DFT results

We ran SevenNet-l3i5 (machine-learned potential) on RhBaCl6 (R-3m) and found that its lowest optical phonon at the zone centre (negative if imaginary) is -31.47 cm⁻¹.
When NaGaIn2Cl6 (R-3) is calculated with DD-PBE0, the calculated band gap is 4.13 eV.